Simulation summary

According to DD-PBE0 on HSE06 geometries, a Cu–Na defect pair (Cu_{Zn}–Na_{Zn}) in wurtzite zinc oxide (charge 0, spin 1, about Cs symmetry, nucleus: Zn with 4 O at 1.95 to 2.03 Å, 3.22 Å from the atom with the most spin, mean of 2 alike) has a quadrupole coupling eQVzz/h of ⁶⁷Zn of 13.2 MHz and a net spin on the atom (in its Voronoi cell) of 0.004 electrons.

At the CCSD(T)//ωB97X-D3(BJ) level, the gas-phase dissociative electron attachment e⁻ + GaCl3(NCMe) → GaCl2(NCMe)⁻ (as loosely held pieces) + Cl (NCMe: acetonitrile) (remark: not checked against measurements) shows a thermochemical threshold energy at 0 K of 1.45 eV.

At the RPBE//rev-vdW-DF2 level, the reaction Ta((CH3)3CN)(N(CH3)2)* → Ta(N(CH3)2)* + (CH3)3CN* on Al-terminated Al3Ta(110) precovered with 17.2 Al per nm² (1.4 nm² cell) (remark: the barrier may be too high, as the path starts above the reactants' lowest state; the saddle has no imaginary mode on a rigid slab; the surface itself rearranges; a lower path, on which other bonds change too, may exist) shows an energy of the transition state less that on the clean surface, both relative to the gas of -0.20 eV.

At the hybrid DFT (HSE06) level, Sb-site Ca in orthorhombic antimony selenide (#62) (Wyckoff position 4c, coordinated by 6 Se at an average distance of 2.95 Å) shows a distance from the Ca atom to its nearest neighbour, Se (charge +1) of 2.93 Å, a displacement of the Ca atom from the lattice site (charge +1) of 0.68 Å, a distance from the Ca atom to its nearest neighbour, Se (charge -1) of 2.92 Å and a displacement of the Ca atom from the lattice site (charge -1) of 0.32 Å.

According to rev-vdW-DF2 on r2SCAN+rVV10 geometries, single calcium adatom on suspended monolayer InSe without defects (remark: the same calculation in r2SCAN+rVV10 missed its lab check; may not be converged; a lower state that displaces an atom of the sheet isn't counted) has a binding energy (at its deepest site, against the free atom, positive if bound) of 1.65 eV.

At the RPBE on rescaled r2SCAN geometries level, a He interstitial defect in ditantalum nitride (Ta2N) (#162) (helium pressure of 1 bar, provided no compound is formed) (remark: not checked against measurements) shows a log10 of the solubility in He atoms per host atom (100 °C) of -73.2, a log10 of the solubility in He atoms per host atom (400 °C) of -43.3 and a log10 of the solubility in He atoms per host atom (800 °C) of -29.4.

At the r2SCAN+rVV10 level, polar orthorhombic (Pca21) HfO2 with Y on 3.12% of the cation sites and V on 3.12% of the cation sites (stress-free, one quasi-random Hf30YVO64 cell, uniform polarization reversal through the tetragonal structure) (remark: this method missed its lab check; the tetragonal structure is distorted; real films switch at far lower fields) shows an intrinsic coercive field from the path's steepest slope (forward) of 17.9 MV/cm and an intrinsic coercive field from the path's steepest slope (backward) of 15.1 MV/cm.

According to DFT (PBEsol), 3-atom Sn cluster on the Rh(111) surface (lowest-lying isomer found, unreacted with the support) (remark: the same calculation in r2SCAN+rVV10 missed its lab check) has a binding energy per atom against isolated adatoms (positive if bound) of 0.07 eV and an energy to detach one atom as an isolated adatom of 0.10 eV.

According to rev-vdW-DF2, the band of the bend of OH bonded to Al (the lower in wavenumber of 2 such; one mode per cell) at the reacting site after the step O-H* + HfCl4 → O-HfCl3* + HCl on hydroxylated α-Al2O3(1-102) (4.1 terminal OH/nm², 4.1 bridging OH/nm²) (1.2 nm² per periodic cell) (remark: not checked against measurements; the product may have lower forms) has an infrared intensity (per cell, field normal to the surface) of 2.0 km/mol.

At the DD-PBE0 on r2SCAN geometries level, a single La impurity atom in a bond-switched amorphous SiO2 network at ordinary density (net charge +2, Fermi energy at midgap, cell average over ground-state sites) (remark: not checked against measurements; the glass is a bond-switching model) shows a solution energy (against a free La atom) of -5.71 eV.

At the transition-state theory with Eckart tunneling on ωB97M-V//ωB97X-D3(BJ) level, the gas-phase ligand exchange GaF3 + SiH(CH3)3 → GaHF2 + SiF(CH3)3 (remark: not checked against measurements; overstated, as the saddle lies below the reactants) shows a log10 of the rate constant in cm³ molecule⁻¹ s⁻¹ (100 °C, high-pressure limit) of -11.7, a log10 of the rate constant in cm³ molecule⁻¹ s⁻¹ (200 °C, high-pressure limit) of -12.3, a log10 of the rate constant in cm³ molecule⁻¹ s⁻¹ (300 °C, high-pressure limit) of -12.6 and a log10 of the rate constant in cm³ molecule⁻¹ s⁻¹ (400 °C, high-pressure limit) of -12.9.

According to RPBE//rev-vdW-DF2, SiCl2N(CH3)2(a) → SiClN(CH3)2(a) + Cl(a) on Ti5Si3(0001)-Si/Ti (remark: not checked against measurements; the program warned about an electronic state) has a reaction energy (each species adsorbed separately) of -1.15 eV.

At the r2SCAN+rVV10 level, one Cl2 molecule in organosilicate glass (SiCOH) with one methyl group to each Si (modelled as Si22C22O33H66) (at one cell's bottleneck, centred 2.22 Å from the nearest atom of the undisturbed glass, closest contact Cl to H 2.73 Å, at the transition state) (remark: the glass is a bond-switching model; for the intact gas, which may also react with the glass; what the saddle joins is unconfirmed; the barrier is only a lower bound for its path; a lower path may be missing) shows a Bader charge of the molecule of 0.00 e, a bond length in the molecule of 1.981 Å, a largest displacement of an atom of the glass of 2.18 Å and a strain energy of the glass of 0.50 eV.

According to PBEsol on rescaled r2SCAN geometries, an unsupported 3.11-nm-thick nanosheet with (110) faces, made of copper dialuminide (CuAl2) (#140) (atomic layers: 29, termination: Al on both faces, as-cut spacing to next Al layer: 1.35 Å, adsorbate: ordered H on top face, coverage: 4.9 atoms/nm², temperature: 300 K, transport direction: [001]) (remark: not checked against measurements) has a ballistic conductance per width of 29.8 G₀/nm, a ballistic conductance per cross-sectional area of 0.741 ×10¹⁵ S/m², a ratio to the bulk's ballistic conductance per area of 0.648, a ratio to the bulk's conductivity (at the same constant relaxation time) of 0.527 and a ratio to the clean film's ballistic conductance (along the same crystal direction) of 0.818.

At the harmonic transition-state theory on rev-vdW-DF2 level, the reaction Ru(CH2CHCHCH2)(PhEt)* → Ru(CH2CHCHCH2)* + PhEt* on Ru(10-11) (PhEt: ethylbenzene) (remark: this method missed its lab check on barriers) shows a log10 of the backward rate constant in s⁻¹ (300 °C, per site at unit coverages) of 8.4.

According to DFT (r2SCAN), Ti at the coincidence-site-lattice interface Ir(111)/bcc Ta(110) (solute coverage 1 atom per 0.77 nm², 6:5 coincidence cell, 19.5° rotation, Ta strained 0.8% and -1.3%) (remark: not checked against measurements; an idealized interface, with no sites tried inside the Ta) has a segregation energy from a substitutional site in bulk Ir (negative if bound) (most stable site) of 0.12 eV.